Calculated properties

the gas-phase reaction Bi(OEt)3 + H2O → Bi(OH)(OEt)2 + EtOH; ωB97M(2)//PBE0-D3(BJ) (remark: not checked against measurements; the barrier from the reactants' complex may be much higher); enthalpy of activation, ΔH‡, at T = 298 K for a single step, with separated reactants as the zero of enthalpy: 17.3 kJ mol⁻¹
Σ51 (551)[1-10] symmetric tilt grain boundary in rock-salt TiC; RPBE (remark: not checked against measurements); work of separation, W_sep: 4.58 J m⁻²
reaction Ru(cyclo[C(CHCH3)CHCHCHCH])* → Ru* + cyclo[C(CHCH3)CHCHCHCH]* on Ru/Si-terminated CsCl-type RuSi(110); rev-vdW-DF2; Ru–C distance in the transition state, breaking bond: 2.86 Å; TS imaginary mode frequency with a frozen slab (absolute value): 40 cm⁻¹; total net Bader charge of the adsorbed species in the TS geometry: -0.93 e; zero-point energy correction to the forward activation energy: -0.08 eV
gaseous HOCl⁺, doublet, cation of: hypochlorous acid; ωB97X-D3(BJ); harmonic vibrational wavenumber (mode 1 of 3, in increasing order): 991 cm⁻¹; harmonic vibrational wavenumber (mode 2 of 3, in increasing order): 1275 cm⁻¹; harmonic vibrational wavenumber (mode 3 of 3, in increasing order): 3516 cm⁻¹